We ran r2SCAN meta-GGA on triclinic PbC4NH5S2 (P-1) and found that its formation enthalpy is -0.13 eV per atom.
We ran r2SCAN meta-GGA on triclinic Lu3Y13O24 (P1) and found that its stiffness coefficient c44 is 69.8 GPa, its stiffness coefficient c55 is 63.4 GPa, its stiffness coefficient c66 is 63.7 GPa, its stiffness coefficient c14 is -0.1 GPa, its stiffness coefficient c15 is -0.2 GPa and its stiffness coefficient c16 is -0.5 GPa.
When trigonal CsFeMo2O8 (P-3) is calculated with HSE06 hybrid DFT, the computed bandgap energy is 3.96 eV.
When orthorhombic Rb2LiCaCl5 (Cmc21) is calculated with r2SCAN+rVV10, the V/N is 27.9 A^3/atom.
When La2NiCuCd4 (Amm2) is calculated with r2SCAN meta-GGA, the unscreened free-electron (Drude) plasma energy is 3.06 eV, the minimum unscreened ħω_p over polarizations is 1.83 eV, the lowest plasmon energy is 12.02 eV, the fraction of incident sunlight absorbed by an opaque specimen is 41 %, the luminous transmittance of a 10 nm thick film is 18 % and the hyperbolic bandwidth is 0.00 eV.
We ran r2SCAN meta-GGA on Er2Ni21B6 (Fm-3m) and found that its n(Er 5d) per atom summed over filled states is 2.5, its Er 5d-band center vs. EF (occupied states) is -3.12 eV, its n(Ni 3d) per atom summed over filled states is 8.8, its Ni 3d-band center vs. EF (occupied states) is -2.10 eV, its n(B 2p) per atom summed over filled states is 2.8 and its B 2p-band center vs. EF (occupied states) is -4.74 eV.
We ran r2SCAN+rVV10 on C9H20N2O4 (Cmc21) and found that its formation enthalpy is -0.30 eV per atom.
When tetragonal ScNiIrSi3 (I4/mmm) is calculated with r2SCAN meta-GGA, the reflection dip wavelength λ_dip is 600 nm and the minimum reflectance of the dip is 45 %.
We ran r2SCAN meta-GGA on hexagonal Sr3(BO3)P (P63/mmc) and found that its average Bader volume per Sr atom is 18.9 Å3, its average Bader volume per B atom is 1.7 Å3, its average Bader volume per P atom is 47.5 Å3 and its average Bader volume per O atom is 15.6 Å3.
We ran r2SCAN meta-GGA on beta-Ga2O3 (C2/m) and found that its linear pressure coefficient of Eg is 44.8 meV/GPa, its computed volumetric deformation potential of the energy gap is -8.12 eV, its computed volume deformation potential of the minimum direct band gap is -8.30 eV and its inverse volume compressibility is 181 GPa. In experiments on it, the bulk modulus is 202 GPa (β).
When hexagonal Mg2Mo3O8 (P63mc) is calculated with HSE06 hybrid DFT, the computed direct band gap is 2.98 eV and the computed E_gap with SO coupling is 2.97 eV.
When tetragonal La8Si5Sb (I-4) is calculated with r2SCAN meta-GGA, the interband contribution to ε2 at 0.5 eV is 18, the interband contribution to ε2 at 0.75 eV is 24, the interband contribution to ε2 at 1 eV is 26, the interband contribution to ε2 at 1.25 eV is 22, the interband contribution to ε2 at 1.5 eV is 18 and the interband contribution to ε2 at 2 eV is 14.
When monoclinic RbNaRu2O8 (P2/c) is calculated with r2SCAN meta-GGA, the formation energy relative to the convex hull is 33 meV per atom, the atomization energy per atom is 4.26 eV per atom and the density is 3.68 g/cm^3.
We ran r2SCAN+rVV10 on trigonal CsNaTcBr6 (P-31c) and found that its electron DOS effective mass is 12 mₑ, its NC (300 K) is 9.8e+20 per cm³, its energy of the next same-spin conduction band above the lowest conduction band is 0.00 eV, its effective mass (holes) is 11 mₑ, its density-of-states mass md* for holes is 6.9 mₑ and its effective DOS Nv (T = 300 K) is 4.5e+20 per cm³.
We ran r2SCAN meta-GGA on rhombohedral Ag6SbAsS6 (R3) and found that its shear elastic modulus is 9.6 GPa, its Young's modulus of elasticity is 26.1 GPa, its Poisson's ratio σ is 0.36, its density is 5.51 g/cm^3, its inverse volume compressibility is 30.3 GPa and its universal anisotropy index (5G_V/GR + KV/KR − 6) is 1.1.
When tetragonal TiTaNb2 (P4/mmm) is calculated with r2SCAN meta-GGA, the Ti 3d contribution to N(EF) in states per eV per Ti atom is 1.31, the Ta 5d contribution to N(EF) in states per eV per Ta atom is 1.03 and the Nb 4d contribution to N(EF) in states per eV per Nb atom is 1.22.
We ran r2SCAN meta-GGA on rhombohedral Y2Ir3Cu (R-3m) and found that its shortest Ir–Cu distance is 2.58 Å and its shortest Y–Ir distance is 3.00 Å.
We ran r2SCAN meta-GGA on trigonal K2LiMnH6 (P-3m1) and found that its effective DOS Nv (T = 300 K) is 2.2e+21 per cm³, its energy separation to the next valence band of the same spin is 2.61 eV and its absolute energy difference between the majority- and minority-spin VBMs is 1.35 eV.
When tetragonal Cu15Ti2V3S20 (P-42m) is calculated with HSE06 hybrid DFT, the computed bandgap energy is 0.00 eV.
When monoclinic Mn2Sb3O6Cl (P2/c) is calculated with r2SCAN+U+rVV10, the n(Mn 3d) per atom summed over filled states is 5.2, the band center ε_3d − E_VBM of occupied Mn states is -2.59 eV, the n(Sb 5s) per atom summed over filled states is 1.5, the band center ε_5s − E_VBM of occupied Sb states is -6.90 eV, the n(Sb 5p) per atom summed over filled states is 1.6 and the band center ε_5p − E_VBM of occupied Sb states is -4.23 eV.
When monoclinic Ba2Pd6AgGe (C2/m) is calculated with r2SCAN meta-GGA, the principal component of the electric field gradient at the barium site is 1.36 ×10²¹ V/m², the barium electric field gradient (EFG) asymmetry parameter is 0.32, the absolute value of the nuclear quadrupole coupling constant of barium is 7.77 MHz, the Ba NQR frequency ν_NQR (highest line) is 3.95 MHz, the principal component of the electric field gradient at the silver site is -14.7 ×10²¹ V/m² and the silver electric field gradient (EFG) asymmetry parameter is 0.29.
When orthorhombic CaAu4Ge (Pmma) is calculated with r2SCAN meta-GGA, the formation enthalpy is -0.36 eV per atom.
We ran r2SCAN meta-GGA on hexagonal Ba2Pt3Zn6 (P-62m) and found that its interband contribution to ε2 at 0.5 eV is 63, its interband contribution to ε2 at 0.75 eV is 42, its interband contribution to ε2 at 1 eV is 27, its interband contribution to ε2 at 1.25 eV is 28, its interband contribution to ε2 at 1.5 eV is 28 and its interband contribution to ε2 at 2 eV is 15.
We ran r2SCAN+rVV10 on triclinic C6H8N10O10 (P-1) and found that its stiffness coefficient c24 is -0.1 GPa, its stiffness coefficient c25 is -6.0 GPa, its stiffness coefficient c26 is 8.7 GPa, its stiffness coefficient c34 is -4.6 GPa, its stiffness coefficient c35 is -8.1 GPa and its stiffness coefficient c36 is 4.4 GPa.
We ran r2SCAN+U on orthorhombic K2Zn4Mn2Si4O15 (Imm2) and found that its linear pressure coefficient of Eg is 8.7 meV/GPa, its computed volumetric deformation potential of the energy gap is -0.91 eV, its computed volume deformation potential of the minimum direct band gap is -0.88 eV, its normalized volume derivative of the magnetic moment, (V/M)(dM/dV) is 0.06 and its inverse volume compressibility is 105 GPa.
We ran r2SCAN meta-GGA on orthorhombic Au7GaGe2 (Cmmm) and found that its unscreened free-electron (Drude) plasma energy is 4.73 eV, its minimum unscreened ħω_p over polarizations is 4.25 eV, its lowest plasmon energy is 10.47 eV, its plasmonic quality factor −ε1/ε2 at 633 nm is 0.33, its fraction of incident sunlight absorbed by an opaque specimen is 36 % and its luminous transmittance of a 10 nm thick film is 20 %.
When tetragonal YAuGa3 (I4mm) is calculated with r2SCAN meta-GGA, the hyperbolic bandwidth is 0.10 eV and the average imaginary part of the interband relative permittivity (800–2500 nm) is 35.
We ran r2SCAN+rVV10 on ZrSe2IBr (P-1) and found that its density-of-states mass md* for holes is 3.3 mₑ, its effective DOS Nv (T = 300 K) is 1.5e+20 per cm³ and its energy separation between the two highest valence bands is 0.24 eV.
When Co2F5 (Cc) is calculated with r2SCAN+U, the energy separation to the next valence band of the same spin is 0.08 eV.
When Ta2RhSe6 (C2/m) is calculated with r2SCAN+rVV10, the Rh 4d contribution to N(EF) in states per eV per Rh atom is 0.54, the Ta 5d contribution to N(EF) in states per eV per Ta atom is 0.54 and the Se 4p contribution to N(EF) in states per eV per Se atom is 0.15.
We ran r2SCAN meta-GGA on LiScHfO4 (Imma) and found that its electron DOS effective mass is 1.3 mₑ, its NC (300 K) is 3.6e+19 per cm³, its energy difference between the first and second conduction bands is 0.00 eV, its effective mass (holes) is 3.4 mₑ, its density-of-states mass md* for holes is 11 mₑ and its effective DOS Nv (T = 300 K) is 8.8e+20 per cm³.
When Rb4AtBr3 (Cmmm) is calculated with r2SCAN+rVV10, the formation enthalpy is -1.85 eV per atom.